{"compound": "Co2MnSi", "space_group": "Cmcm", "method": "DFT (r2SCAN)", "bulk modulus B [GPa]": 230}
{"compound": "Cs₂SnI₄Cl₂", "space_group": "#12", "method": "DFT (r2SCAN)", "bulk modulus B [GPa]": 9}